Computed values

gas-phase abstraction TS connecting the reactants WOF4 + SiH3 to the products WOF3 + SiH3F, on the doublet surface by ωB97X-D3(BJ) → bond-breaking W···F distance 2.00 Å, bond order (Mayer) of the W–F bond undergoing cleavage 0.63, bond-forming Si···F distance 2.16 Å, Mayer bond order (MBO) of the Si–F bond being formed 0.29
the gas-phase insertion WOF4 + SiHCl → WO(SiHClF)F3 by ωB97X-D3(BJ) → W–F interatomic distance for the bond that reacts in the first reactant 1.85 Å, MBO(W–F) for the reacting bond in the first reactant 1.02, W Hirshfeld charge (first reactant) 1.01 e
reactant complex (RC) for the ligand-exchange reaction WH3(O)F + AlH3 → WH4(O) + AlH2F in the gas phase, total electron spin 0 by ωB97X-V → d(W–F) for the bond broken by the reaction 1.85 Å, W–F Mayer BO (bond cleaved in the reaction) 1.04, d(Al–H) for the bond broken by the reaction 1.75 Å, Al–H Mayer BO (bond cleaved in the reaction) 0.52, r(W–H) for the bond made in the reaction 1.97 Å, Mayer bond order (MBO) of the W–H bond created during the reaction 0.37